the reaction SiH2Cl2* → SiHCl2* + H* on Si-terminated tetragonal WSi2(112) precovered with 18.5 W per nm², 1.24 nm² cell | RPBE//rev-vdW-DF2 (remark: the layer is metastable; only an estimate, as no saddle converged; a reactant or product has no intact minimum; further bonds break past the saddle) | energy of the activated complex relative to the reactant in the gas phase -2.73 eV
reaction Ru(C6H6)(chd)* → Ru(cyclo[CCHCHCHCHCH])(chd)* + H* on Ru(10-15) precovered with 1.2 chd per nm², 1.69 nm² cell, chd: 1,3-cyclohexadiene | rev-vdW-DF2 (remark: this method missed its lab check on clean surfaces' barriers) | energy of the activated complex relative to the reactant in the gas phase -2.59 eV | TS energy shift, covered minus clean surface, gas-referenced 1.25 eV
surface reaction CH₃CH(CH₃)OH_ads → CH₃CH(CH₃)O_ads + H_ads on Mo(110) with 2.7 × 10¹⁴ cm⁻² of preadsorbed CH₂CHCH₂, surface cell area 1.12 nm² | RPBE//rev-vdW-DF2 (remark: the barrier may be too high, as the path starts above the reactants' lowest state; any barrier to entering the layer is left out) | energy of the activated complex relative to the reactant in the gas phase 0.93 eV
SiF₂I₂* dissociation to SiFI₂* + F* on the Ti₅Si₃(0001) surface exposing both Si and Ti | optB88-vdW//rev-vdW-DF2 (remark: the same calculation in rev-vdW-DF2 missed its lab check; the program warned about an electronic state; the barrier may be too low, as DFT didn't follow the whole path; it probably has a faster way to split) | energy of the activated complex relative to the reactant in the gas phase -2.44 eV
surface reaction CH₃OH_ads → CH₃O_ads + H_ads on Rh(111) with 3.0 × 10¹⁴ cm⁻² of preadsorbed PF₃, surface cell area 1.01 nm² | RPBE//rev-vdW-DF2 (remark: any barrier to entering the layer is left out) | energy of the activated complex relative to the reactant in the gas phase 0.95 eV
reaction SiH3N(CH3)2* → N(CH3)2* + SiH3* on Si-terminated PtSi(011) (axes b < a < c) precovered with 3.8 N(CH3)2 per nm², surface cell area 1.58 nm² | rev-vdW-DF2 (remark: this method missed its lab check on clean surfaces' barriers; any barrier to entering the layer is left out) | energy of the activated complex relative to the reactant in the gas phase 0.08 eV
the reaction SiH3Cl* → SiH3* + Cl* on Si-terminated TaSi2(10-12) precovered with 7.9 Br per nm², 1.53 nm² cell | rev-vdW-DF2 (remark: this method missed its lab check on clean surfaces' barriers; the layer has a lower arrangement that the search missed; the surface itself rearranges; the layer rearranges into a higher form than its reference, and a lower one may exist; may include a further rebuilding of the surface) | energy of the activated complex relative to the reactant in the gas phase 1.53 eV
reaction HCl* → Cl* + H* on Si-terminated NbSi₂(101̄2) precovered with 9.1 Cl per nm², surface cell area 1.53 nm² | r2SCAN+rVV10//rev-vdW-DF2 (remark: the same calculation in rev-vdW-DF2 missed its lab check on clean surfaces' barriers; the layer has a lower arrangement that the search missed; the surface itself rearranges; counts from the reactant's rearranged layer; the search may have missed a lower arrangement of the layer; may include a further rebuilding of the surface) | energy of the activated complex relative to the reactant in the gas phase 0.74 eV
the reaction AlH3(N(CH3)3)* → AlH3* + N(CH3)3* on Al/Sc-terminated Al3Sc(111) precovered with 2.5 (MeCp) per nm², 2.03 nm² cell | RPBE//rev-vdW-DF2 (remark: the surface itself rearranges; the layer rearranges into a higher form than its reference, and a lower one may exist; may include a further rebuilding of the surface) | energy of the activated complex relative to the reactant in the gas phase 0.89 eV
SiH₃N(CH₃)₂* ⟶ SiH₂N(CH₃)₂* + H* on a 20.2 nm⁻² Rh-precovered, Si-terminated RhSi(011) surface (MnP type, b < a < c), surface cell area 1.58 nm² | optB88-vdW//rev-vdW-DF2 (remark: the same calculation in rev-vdW-DF2 missed its lab check on clean surfaces' barriers; the path may rise further; only an estimate, as no saddle converged; a reactant or product has no intact minimum) | energy of the activated complex relative to the reactant in the gas phase -0.60 eV
reaction C2H2* → 2 CH* on Al-terminated θ-CuAl2(001) precovered with 5.5 N per nm², surface cell area 1.46 nm² | rev-vdW-DF2 (remark: this method missed its lab check on clean surfaces' barriers; the barrier may be too high, as the path starts above the reactants' lowest state; the surface itself rearranges; the layer rearranges into a higher form than its reference, and a lower one may exist; any barrier to entering the layer is left out) | energy of the activated complex relative to the reactant in the gas phase -1.15 eV
surface reaction CH₃CH₂I_ads → CH₃CHI_ads + H_ads on Ir(111) with 2.9 × 10¹⁴ cm⁻² of preadsorbed CH₂CHCH₂, surface cell area 1.03 nm² | RPBE//rev-vdW-DF2 (remark: the layer rearranges into a higher form than its reference, and a lower one may exist; any barrier to entering the layer is left out) | energy of the activated complex relative to the reactant in the gas phase 2.16 eV